Calculated properties

isolated neutral Co–Kr diatomic system, lowest electronic state found, classical scattering, repulsive part of the potential, vs. center-of-mass energy by scalar-relativistic PBE0 (remark: not checked against measurements) → MTCS at 100 eV 3.76 Å², MTCS at 300 eV 2.36 Å², MTCS at 1000 eV 1.31 Å², MTCS at 3000 eV 0.663 Å²